Calculated properties

Formula	System	Functional	Remark	Transition level above valence band of In0.5Ga0.5As (+1/0) [eV]	Transition level above valence band of In0.5Ga0.5As (+1/-1) [eV]	Transition level above valence band of In0.5Ga0.5As (0/-1) [eV]
an As vacancy with added 2 H near the interface of Al2O3 on As-terminated In0.5Ga0.5As(001)	1.1 Å into the In0.5Ga0.5As from interface 1, the upper As-terminated (001) face of In0.5Ga0.5As against Al2O3	HSE06 hybrid DFT	one site in one model; one charge is only metastable; this method missed its lab check	0.94	0.83	0.73